Simulation summary

Crystal  System  Method  Remark  Result
CHCHC(C)O_ads on molybdenum (321)  -  r2SCAN+rVV10//rev-vdW-DF2  the same calculation in rev-vdW-DF2 missed its lab check  formation energy E_f with respect to gaseous CH4, H2O and H2 2.80 eV
Ni(CH2CHCH2)Cp adsorbed on Al/Ni-terminated NiAl(110) precovered with 3.2 I per nm²  0.94 nm² cell  r2SCAN+rVV10//rev-vdW-DF2  the same calculation in rev-vdW-DF2 missed its lab check on clean surfaces  formation energy (against Ni(CH2CHCH2)Cp(g)) -0.70 eV; ΔΔE_ads vs. clean surface (positive = weaker binding) -0.03 eV
CH3CH(CH3)O on N/Ti-terminated TiN(100)  -  optB88-vdW//rev-vdW-DF2  the same calculation in rev-vdW-DF2 missed its lab check  formation energy E_f with respect to gaseous CH4, H2O and H2 0.64 eV
Ru(C2H4)Cl(CO)3_ads on ruthenium (0001)  -  RPBE//rev-vdW-DF2  the same calculation in rev-vdW-DF2 missed its lab check; a ligand is bound by another atom than usual; some starts fell apart, so it may be short-lived  formation energy relative to Ru(s), CH4(g), H2O(g), HCl(g) and H2(g) 6.23 eV
single O2 molecule in an interstitial position in amorphous In2O3  at a site beside a void where it rests at charge 0 as a triplet O2 molecule, with O bonded to no metal, and O bonded to In at 2.62 Å, Fermi level at the conduction band minimum, against O2 gas  r2SCAN  a learned potential made the glass; not checked against measurements, and a related check on crystals missed; without dispersion; one site in one model; in a larger cell the conduction band may take its electrons  E_f (q = -1) 0.99 eV
CH2OH adsorbed on Cl-precovered Rh(111) with 6.0 Cl atoms per nm²  1.01 nm² cell  RPBE//rev-vdW-DF2  the same calculation in rev-vdW-DF2 missed its lab check on clean surfaces  formation energy E_f with respect to gaseous CH4, H2O and H2 1.89 eV; ΔΔE_ads vs. clean surface (positive = weaker binding) 0.14 eV
near-interface N vacancy in Si3N4/Si(001)  0.3 Å into the amorphous Si3N4 from interface 1, at a site bonded to 3 Si, Fermi level at the VBM of Si, against N2 molecules  HSE06  one site in one model; the defect moves or rebonds away from this site; not checked against measurements  E_f (q = -1) 3.50 eV
CHCHCCHCHCHC_ads on platinum (111)  -  RPBE//rev-vdW-DF2  the same calculation in rev-vdW-DF2 missed its lab check  formation energy relative to CH4(g) and H2(g) 9.57 eV
one added water molecule (whole or as two hydroxyls) in amorphous Ga-Zn oxide (Ga:Zn = 2:1)  at a site beside a void where it rests at charge 0 as two hydroxyls, with O bonded to Zn at 1.99 Å, Zn at 2.00 Å, Zn at 2.18 Å, and O bonded to Zn at 2.01 Å, Zn at 2.04 Å, Ga at 2.12 Å, Fermi level at the conduction band minimum, against water vapour  r2SCAN  a learned potential made the glass; not checked against measurements, and a related check on crystals missed; without dispersion; one site in one model  E_f (q = 0) -1.86 eV
SiH2 adsorbed on the Si-terminated (112) surface of tetragonal MoSi2  -  rev-vdW-DF2  this method missed its lab check  formation energy relative to SiH4(g) and H2(g) -0.62 eV
F_i defect in amorphous In-Zn oxide, cation ratio In:Zn = 1:2  at a site where it rests at charge -1 as a fluoride ion, with F bonded to Zn at 2.03 Å, In at 2.33 Å, In at 2.36 Å, Fermi level at the conduction band minimum, against ½F2  r2SCAN  a learned potential made the glass; not checked against measurements; one site in one model  E_f (q = -1) -2.85 eV
V_O near the interfaces of a HfO2/SiO2 bilayer on Si(110)  2.9 Å into the amorphous HfO2 from interface 2, the first interface of SiO2 with HfO2, at a site bonded to 4 Hf, Fermi level at the VBM of Si, against O2 molecules  HISS  one site in one model; a nearby site is lower; a lower state of another sort isn't counted; not checked against measurements  E_f (q = +1) 5.31 eV; E_f (q = 0) 6.75 eV